DFT results

| compound | case | theory | remark | out-of-plane polarisation at the film centre normalised to the bulk value [%] |
|---|---|---|---|---|
| polar o-phase (Pca21) Hf₀.₅Zr₀.₅O₂ (001) layer between two grounded Si-terminated CoSi₂ (001) contacts | 8 cation planes thick, ordered alloy, fluorite-type CoSi2 strained to fit the film, abrupt single-domain model, polarization counted from cubic fluorite, with 1/2 N added for each outermost cation at its top interface, polarized toward the top interface | r2SCAN+rVV10 | not checked against measurements; the electrode is strained by up to 5.1% | 92 |
| (001)-oriented polar orthorhombic ZrO₂ (space group Pca2_1) between short-circuited (110)-oriented tungsten electrodes | 8 cation planes thick, bcc W strained to fit the film, abrupt single-domain model, polarization counted from cubic fluorite, with 1/2 O removed for each outermost cation at its top interface, polarized toward the top interface | r2SCAN+rVV10 | not checked against measurements | 95 |
| ferroelectric Pca2_1 Hf₀.₅Zr₀.₅O₂(001) film sandwiched between Ti-terminated TiN(111) electrodes under short-circuit conditions | 8 cation planes thick, ordered alloy, rock-salt TiN strained to fit the film, abrupt single-domain model, polarization counted from cubic fluorite, with Al in place of the metal of the electrode's first plane at its top interface, polarized away from the top interface | r2SCAN+rVV10 | not checked against measurements; the film became distorted at an interface | 94 |
| wurtzite-phase Al₀.₆₇Sc₀.₃₃N(0001) layer between two molybdenum (110) contacts held at the same potential | 8 cation planes thick, ordered alloy with zigzag chains of the rarer cation, bcc Mo strained to fit the film, abrupt single-domain model, with Al in place of all the outermost cations at its top interface, polarized toward the top interface | r2SCAN+rVV10 | not checked against measurements | 101 |
| a shorted capacitor of tetragonal (P4mm) PbTiO3 (001) between O-ended IrO2(110) electrodes | 11 cation planes thick, ending in TiO2, rutile IrO2 strained to fit the film, abrupt single-domain model | r2SCAN+rVV10 | not checked against measurements; an electrode reconstructed; a band edge is near the Fermi level in r2SCAN+rVV10, so carriers may spill into the film | 87 |
| ferroelectric Pca2_1 ZrO₂(001) film sandwiched between Ti-terminated TiN(111) electrodes under short-circuit conditions | 8 cation planes thick, rock-salt TiN strained to fit the film, abrupt single-domain model, polarization counted from cubic fluorite, with 1/2 H added for each outermost cation at its top interface, polarized toward the top interface | r2SCAN+rVV10 | not checked against measurements | 93 |
| a shorted capacitor of wurtzite Ga0.67Sc0.33N (0001) between Ru-ended RuAl(001) electrodes | 8 cation planes thick, ordered alloy with zigzag chains of the rarer cation, CsCl-type RuAl strained to fit the film, single domain | r2SCAN+rVV10 | not checked against measurements; an interface reacted | 99 |
| a shorted capacitor of tetragonal (P4mm) BaTiO3 (001) on SrO-ended SrRuO3(001) and under Ir(001) | 17 cation planes thick, ending in TiO2, cubic perovskite SrRuO3 and fcc Ir strained to fit the film, abrupt single-domain model, polarized away from the top interface | r2SCAN+rVV10 | not checked against measurements; a band edge is near the Fermi level in r2SCAN+rVV10, so carriers may spill into the film | 91 |
| a shorted capacitor of polar (Pca21) Hf0.5Zr0.5O2 (111) between Rh(111) electrodes | 6 cation planes thick, ordered alloy, fcc Rh strained to fit the film, abrupt single-domain model, polarization counted from cubic fluorite, with 1 O removed for each outermost cation at its top interface, polarized away from the top interface | r2SCAN+rVV10 | not checked against measurements | 116 |
| ferroelectric Pca2_1 Hf₀.₅Zr₀.₅O₂(001) film sandwiched between O-terminated RuO₂(100) electrodes under short-circuit conditions | 8 cation planes thick, ordered alloy, rutile RuO2 strained to fit the film, abrupt single-domain model, polarization counted from cubic fluorite, with 1/2 N added for each outermost cation at its top interface, polarized away from the top interface | r2SCAN+rVV10 | not checked against measurements | 71 |
| (001)-oriented polar orthorhombic HfO₂ (space group Pca2_1) between short-circuited (110)-oriented molybdenum electrodes | 8 cation planes thick, bcc Mo strained to fit the film, abrupt single-domain model, polarization counted from cubic fluorite, with 1 O removed for each outermost cation at its top interface, polarized toward the top interface | r2SCAN+rVV10 | not checked against measurements | 81 |